Simulation summary

Within rev-vdW-DF2, solid Ba(thd)2(thf)4 (molecular crystal, space group C2/c, 2 formula units per primitive cell) is found to have a mass density of 1.282 g/cm³ and a lattice parameter (unique axis) of 9.512 angstrom.

gaseous Bi(SH) (name: (sulfanyl)bismuth) was studied in G0W0@ωB97X-D3(BJ)//ωB97X-D3(BJ) (remark: not checked against measurements), where its IE of occupied level 1, numbered from the top with degenerate levels merged equals 7.8 eV, its IE of occupied level 2, numbered from the top with degenerate levels merged equals 8.5 eV, its IE of occupied level 3, numbered from the top with degenerate levels merged equals 9.6 eV, its IE of occupied level 4, numbered from the top with degenerate levels merged equals 10.4 eV, its IE of occupied level 5, numbered from the top with degenerate levels merged equals 10.8 eV and its IE of occupied level 6, numbered from the top with degenerate levels merged equals 13.5 eV.

a-InGaO (In:Ga = 1:1) (defect-free, quenched sample 8) was studied in HSE06 ΔSCF on r²SCAN geometries (remark: such values missed their lab check; a learned potential made the glass), where its mean O 1s − In 3d core-level binding energy difference minus that of crystalline In₂O₃ equals 0.19 eV and its change in the site-averaged binding-energy spacing ΔEB(O 1s − Ga 2p) on going from crystalline β-Ga₂O₃ to the sample equals -0.30 eV.

Interstitial B in Ge4SeS3 (space group P-1) (an ordered alloy) was studied in r²SCAN+rVV10 (remark: this charge state isn't settled), where its nearest-neighbour B–S distance, charge state +3 equals 1.92 angstrom, its nearest-neighbour B–S distance, charge state +2 equals 1.90 angstrom, its nearest-neighbour B–S distance, charge state +1 equals 1.89 angstrom, its nearest-neighbour B–S distance, charge state -2 equals 1.79 angstrom and its nearest-neighbour B–S distance, charge state -3 equals 1.81 angstrom.